CHNH(ads) → CNH(ads) + H(ads) on Al-terminated Ni2Al3(10-11) by rev-vdW-DF2 (remark: not checked against measurements) -> ΔE_rxn (species adsorbed separately) 0.86 eV
gaseous GeBr3, name: tribromogermyl radical by G0W0@ωB97X-D3(BJ)//ωB97X-D3(BJ) (remark: not checked against measurements) -> binding energy of the occupied level numbered 1 from the HOMO, degenerate sets counted once 9.2 eV, binding energy of the occupied level numbered 2 from the HOMO, degenerate sets counted once 10.9 eV, binding energy of the occupied level numbered 3 from the HOMO, degenerate sets counted once 11.1 eV, binding energy of the occupied level numbered 4 from the HOMO, degenerate sets counted once 11.4 eV, binding energy of the occupied level numbered 5 from the HOMO, degenerate sets counted once 11.6 eV, binding energy of the occupied level numbered 6 from the HOMO, degenerate sets counted once 12.1 eV
amorphous oxide of Ga and Zn in the atomic ratio 1:5, O atom (bonded to 1 Ga and 2 Zn; 2.64 Å from the defect) at interstitial H (charge -1; as a hydroxyl; nearest metals Zn at 2.3 Å, Zn at 2.5 Å, Zn at 2.8 Å, Zn at 3.0 Å and Zn at 3.4 Å) by LAK on r2SCAN geometries (remark: such values missed their lab check; a learned potential made the glass; metals trap two of the electrons, and in HSE06 such forms are almost never as stable as charge +1; includes a lasting rearrangement of the glass) -> C_Q(¹⁷O) 3.64 MHz
diffusion of the pair of substitutional S and a vacancy on Si sites along the coincidence interface of C54 TiSi2(001) with bcc Ta(110), matched at 6:15 surface cells, rotated by 10.7°, Ta strained by 1.6% and 0.2%, with a the shortest axis and c the longest by PBEsol (remark: the same calculation in r2SCAN missed its lab check; an idealized interface) -> diffusion barrier along [110] 2.93 eV, Em (in-plane, ⊥ [110]) 2.93 eV, migration barrier along the easiest direction, referenced to bulk 1.94 eV, migration barrier in the easiest direction minus the bulk's, plus the segregation energy -0.18 eV
SiH3Cl adsorbed on the mixed cobalt/silicon-terminated (100) face of CoSi already covered with 8.5 chlorine atoms per square nanometer, 1.17 nm² cell by optB88-vdW//rev-vdW-DF2 (remark: the same calculation in rev-vdW-DF2 missed its lab check on clean surfaces; the surface itself rearranges; an adsorbed state may be short-lived; it may split as it lands; it binds differently on the clean surface) -> change in adsorption energy relative to the clean surface (positive = weaker binding) 1.12 eV
amorphous GeS2, reaction Ge-S + HBr → Ge-Br + H-S of one molecule with one Ge-S bond, at one 2.21 Å bond picked as typical, with the attacked Ge bonded to 4 S, and the leaving S to 2 Ge at an angle of 98° to the bond by rev-vdW-DF2 on r2SCAN+rVV10 geometries (remark: not checked against measurements; a learned potential made the glass) -> encounter complex energy relative to the infinitely separated molecule and glass 0.35 eV
amorphous oxide of In and Ga in the atomic ratio 1:1, In atom (bonded to 5 O; 2.51 Å from the defect) at interstitial H (charge +1; as a hydroxyl; nearest metals In at 2.5 Å, Ga at 2.5 Å, Ga at 2.7 Å, Ga at 3.1 Å and Ga at 3.1 Å) by LAK on r2SCAN geometries (remark: such values missed their lab check, which had only other elements; a learned potential made the glass; includes a lasting rearrangement of the glass) -> ¹¹⁵In quadrupolar coupling constant C_Q 89 MHz
pristine Co(0001) slab, band of the Mo-Cl stretch of Cl bonded to two Co and Mo (one mode per cell) at the reacting site after the step MoCl5 → MoCl4* + Cl*, 0.8 nm² cell by PBEsol (remark: not checked against measurements; the product may have lower forms) -> IIR per cell (E ⊥ surface) 0.1 km/mol
reaction Ru(acac)2(CO)2* + H* → Ru(acac)(CO)2* + Hacac* on Al-terminated RuAl(100) precovered with 11.2 H per nm², 1.61 nm² cell, Hacac: acetylacetone (enol), acac: acetylacetonate by rev-vdW-DF2 (remark: the barrier may be too low, as DFT didn't follow the whole path; DFT didn't follow the whole path) -> dTS(Ru-O), breaking bond 2.40 Å, forming O-H bond distance at the TS 1.35 Å, imaginary frequency of the transition state (magnitude, rigid slab) 1502 cm^-1, net adsorbate charge at the transition state from Bader analysis -3.28 e, zero-point energy correction to the forward activation energy -0.07 eV
Ni (space group Fm-3m), in tension along [100], other stresses relaxed by PBEsol (remark: past the first instability in PBEsol) -> true tensile stress at 45% strain 39.8 GPa
polar orthorhombic (Pca21) Hf0.5Zr0.5O2 with Gd on 12.5% of the cation sites and compensating vacancies on 3.12% of the O sites, clamped to the polar phase's (111) plane at 0% biaxial strain, in its own lowest orientation, one quasi-random Hf14Zr14Gd4O62 cell by r2SCAN+rVV10 (remark: not checked against measurements) -> short lattice constant of the pseudocubic cell 5.095 Å, middle pseudocubic lattice parameter 5.145 Å, longest pseudocubic axis 5.261 Å
antimonselite (antimony selenide), W at an interstitial site by r2SCAN+rVV10 (remark: the spin is unsure; a lower state may be missing) -> number of unpaired electrons in the +6 charge state 0.0, number of unpaired electrons in the +5 charge state 1, number of unpaired electrons in the +4 charge state 2, number of unpaired electrons in the +3 charge state 3, number of unpaired electrons in the 0 charge state 0.0, number of unpaired electrons in the -1 charge state 1
the reaction Zr(MeCp)(CH3)* → Zr(CH3)* + (MeCp)* on Al-terminated D023-ZrAl3(110) by RPBE//rev-vdW-DF2 -> Ea from the adsorbed reactant 2.31 eV
the reaction Ru(CH2CHCHCH2)(PhEt)* → Ru(CH2CHCHCH)(PhEt)* + H* on Ru(10-15) precovered with 1.2 PhEt per nm², 1.69 nm² cell, PhEt: ethylbenzene by harmonic transition-state theory on optB88-vdW//rev-vdW-DF2 (remark: the same calculation in rev-vdW-DF2 missed its lab check on clean surfaces' barriers; may be too fast, as any rise to the separated fragments isn't counted) -> log10 of the reactive sticking coefficient at 300 °C, neglecting site blocking by the layer 0.0
amorphous oxide of In and Ga in the atomic ratio 2:1, O atom (of a hydroxyl; neighbours Ga at 1.90 Å (which has 5 O), In at 2.19 Å (5 O); H at 0.981 Å; 0.98 Å from the defect) at interstitial H (charge -1; as a hydroxyl; nearest metals Ga at 2.3 Å, Ga at 2.4 Å, In at 2.6 Å, In at 2.8 Å and Ga at 3.0 Å) by HSE06 on r2SCAN geometries (remark: such values missed their lab check; a learned potential made the glass; it may ionize in a larger cell; metals trap two of the electrons, and in HSE06 such forms are almost never as stable as charge +1; includes a lasting rearrangement of the glass) -> C_Q(¹⁷O) -5.48 MHz, quadrupolar asymmetry parameter ηQ 0.83
low-density a-InGaZnO4 (ρ = 5.24 g/cm³), O atom (bonded to 2 Ga and 1 Zn; 3.98 Å from the defect) at an O vacancy (charge +2; the missing O was bonded to 1 In and 2 Ga; nearest metals Ga at 2.0 Å, In at 2.6 Å, Zn at 2.8 Å, Ga at 2.8 Å and Ga at 3.2 Å) by r2SCAN (remark: not checked against measurements; a learned potential made the glass; includes a lasting rearrangement of the glass; without the cell's charged background, about 0.2 eV higher per unit of positive charge; with the core hole its sign may differ) -> O 1s binding energy shift without final-state effects, relative to the O average in the defect-free film -0.26 eV, initial-state contribution to the O 1s binding energy shift, referenced to the same atom with no defect present -0.17 eV
amorphous oxide of In and Zn in the atomic ratio 1:2, O atom (bonded to 1 In and 3 Zn; 3.09 Å from the defect) at an O vacancy (charge 0; the missing O was bonded to 2 In and 1 Zn; nearest metals Zn at 1.6 Å, In at 1.7 Å, In at 1.8 Å, In at 3.3 Å and Zn at 3.6 Å) by HSE06 on r2SCAN geometries (remark: such values missed their lab check; a learned potential made the glass) -> C_Q(¹⁷O) -2.50 MHz
hydroxylated hexagonal La2O3(0001), with 10.0 OH per nm², O atom (bonded to C, and to La of the surface; accepting an H bond from O) of intact adsorbed acetylacetone (enol), coverage 0.83 per nm² by r2SCAN ΔSCF on r2SCAN+rVV10 geometries (remark: its lab check passed, but had no case like this; one of several forms of this termination; the surface is metastable, as it has a lower form; the substrate's O line converged slowly; at best metastable, as a reacted form is lower; a bond of the surface opens) -> ΔBE_initial(O 1s) vs. substrate peak 1.23 eV
Ir(111) covered by a quarter monolayer of fcc-hollow O in a (2×2) structure, band of the antisymmetric C-H stretch of CH2 bonded to C and Ir (one mode per cell) at the reacting site after the step Pt(MeCp)Me3 → C9H15Pt* + H* (Pt(MeCp)Me3 dissociates at a C-H bond of the ring's methyl), 1.0 nm² cell by rev-vdW-DF2 (remark: not checked against measurements; the product may have lower forms) -> IIR per cell (E ⊥ surface) 1.7 km/mol
adsorbed P atom on ZrSi2(021) with Si termination, axes c < a < b, 1.6 P atoms/nm², most stable site by RPBE on rescaled rev-vdW-DF2 geometries (remark: the same calculation in rev-vdW-DF2 missed its lab check on pure metals) -> energy change on dissociating gaseous PH3 into one P adatom and 3/2 H2(g) (negative if energy is released) -1.12 eV
the reaction Al(C2H5)3* → Al(C2H5)2* + C2H5* on Al/Sc-terminated Al3Sc(111) precovered with 3.4 N(CH3)2 per nm², 1.16 nm² cell by optB88-vdW//rev-vdW-DF2 (remark: the same calculation in rev-vdW-DF2 missed its lab check on clean surfaces' barriers; the layer rearranges into a higher form than its reference, and a lower one may exist; it binds differently on the clean surface) -> ΔETS relative to the clean surface (gas-phase reference for both) 1.36 eV
GeSe (amorphous), reaction Ge-Ge + CH3OH → Ge-OCH3 + H-Ge of one molecule with one Ge-Ge bond, at one 2.52 Å bond picked for a low transition state and for a low product, with the attacked Ge bonded to 3 Se and 1 Ge, and the leaving Ge to 2 Se and 2 Ge at angles of 96°, 102° and 140° to the bond, at the transition state by r2SCAN+rVV10 (remark: a learned potential made the glass; other bonds change too; a higher saddle may lie on the way) -> imaginary vibrational frequency with the remaining glass atoms frozen 814 cm^-1, d(Ge_attacked–Ge_leaving) 3.99 Å, distance of the molecule's oxygen atom from the attacked germanium atom 1.86 Å, d(O_molecule–H_transferred) 1.30 Å, interatomic distance between the departing Ge and the migrating H 1.68 Å
amorphous In-Zn oxide (In:Zn = 5:1), O atom (bonded to 4 In; 3.49 Å from the defect) at an O vacancy holding one H (charge +1; as H on metal; the missing O was bonded to 3 In and 1 Zn; nearest metals In at 2.1 Å, In at 2.2 Å, In at 2.6 Å, Zn at 3.3 Å and In at 3.4 Å) by r2SCAN (remark: such values missed their lab check; a learned potential made the glass) -> C_Q(¹⁷O) 1.71 MHz, quadrupolar asymmetry parameter ηQ 0.23
reaction Mo(C6H6)2(g) + 4 SiH3Cl(g) → MoSi2(s) + C6H6(g) + 2 SiCl2(g) + 3 C2H2(g) + 6 H2(g) by CCSD(T) with measured sublimation enthalpies and rev-vdW-DF2's formation energy of the solid -> reaction enthalpy at 298 K 5.57 eV
wurtzite AlN with Mg on 8.33% of the cation sites and Si on 8.33% of the cation sites, (0001) film at 0% biaxial strain, one quasi-random Al40Mg4Si4N48 cell, uniform polarization reversal through the layered hexagonal structure by r2SCAN+rVV10 (remark: this method missed its lab check; real films switch at far lower fields) -> intrinsic coercive field from max. dE/dP along the path, forward switching 38.8 MV/cm, backward intrinsic coercive field (maximum-slope estimate from the switching path) 39.2 MV/cm
magnesium oxide, Ga-for-Mg substitution next to a Sc-for-Mg substitution, in its lowest form at each charge by r2SCAN (remark: not checked against measurements) -> V_rel (q = -1, EF = VBM) 18.8 Å3, relaxation volume ΔV_rel of the -1 charge state, Fermi energy at the conduction band edge 9.0 Å3
bare monoclinic HfO2(001), C atom (bonded to 3 F and C; C-F 1.33 to 1.36 Å, C-C 1.51 Å) of intact adsorbed hexafluoroacetylacetone (enol), coverage 0.95 per nm² by HSE06 ΔSCF on r2SCAN+rVV10 geometries (remark: not checked against measurements; the surface is metastable, as it has a lower form; at best metastable, as a reacted form is lower; a bond of the surface opens) -> C 1s core-level shift with respect to the C atom of gaseous hexafluoroacetylacetone that is bonded to 3 F and C and lies 1.32, 1.34, 1.35 and 1.54 Å from its heavy neighbours -0.82 eV
reaction 48/5 Ti5Si3(s) + Ti(N(CH3)2)2Cl2(g) → 36/5 Ti5Si4(s) + TiCl2(s) + 6 TiH2(s) + 4 TiC(s) + 2 TiN(s) by optB88-vdW//rev-vdW-DF2 (remark: this method missed its lab check, putting depositions too far uphill) -> reaction energy (electronic) -15.42 eV, Gibbs free energy of reaction at 200 °C and 1 bar partial pressure of each gas -14.11 eV, Gibbs free energy of reaction at 300 °C and 1 bar partial pressure of each gas -13.64 eV, Gibbs free energy of reaction at 400 °C and 1 bar partial pressure of each gas -13.16 eV
Ag (space group Fm-3m), free-standing 0.71 nm thick (111) film, 3 atomic layers, with 6.9 O atoms/nm² adsorbed in an ordered layer on the top face, 300 K, current along [10-1] by PBEsol on rescaled r2SCAN geometries (remark: not checked against measurements) -> Sharvin conductance per unit width with EF shifted by -0.2 eV 4.42 G₀/nm, Sharvin conductance per unit width with EF shifted by -0.1 eV 4.80 G₀/nm, Sharvin conductance per unit width with EF shifted by +0.1 eV 4.88 G₀/nm, Sharvin conductance per unit width with EF shifted by +0.2 eV 4.86 G₀/nm
HCl-modified H-Si(110) (originally one H on each top Si, 2.4 HCl/nm² added), recoil ejection of Cl from the surface, kick along the outward normal to the Cl atom, which has 1 Cl-Si bond to the surface and lies 1.01 Å below the highest atom, 1.25 nm² cell at 0 K by r2SCAN+rVV10 on r2SCAN geometries (remark: the same calculation in r2SCAN missed its lab check on differences between elements' cohesive energies) -> unrelaxed removal energy of neutral Cl (all atoms fixed) 4.65 eV
β-silicon nitride (space group P63/m), O-for-N substitution next to H at an interstitial site, on the N site with 3 Si neighbours at a mean 1.74 Å, net spin 0 μB at charge -2 and 1 μB at charge -3, in a metastable form at charge -2 by DD-r2SCAN + one-dimensional multiphonon theory with HSE06 coupling (remark: it has rearranged away from the named sites; one charge is never the lowest (negative U); the pair isn't bound at some charges; the repulsion is overstated; such values missed their lab check badly, and real capture can be far faster) -> electron trapping cross-section at room temperature, direct multiphonon mechanism, trap charge -2 before capture 3.2e-21 cm²
TiO2 (amorphous), reaction Ti-O + HBr → Ti-Br + H-O of one molecule with one Ti-O bond, at one 1.77 Å bond picked as typical, with the attacked Ti bonded to 6 O, and the leaving O to 2 Ti at an angle of 155° to the bond by r2SCAN+rVV10 (remark: this method missed its lab check on reaction energies; a learned potential made the glass; other bonds change too; the search is unsure in glasses with a metal; the molecule splits at another bond first; the attacked bond doesn't fully break) -> overall reaction energy from the free gas molecule and guest-free glass to the product (negative if downhill) 1.75 eV